First-principles data

At the r2SCAN+rVV10 level, BaPdO3 (space group C2/m) shows an E_form of -1.71 eV per atom.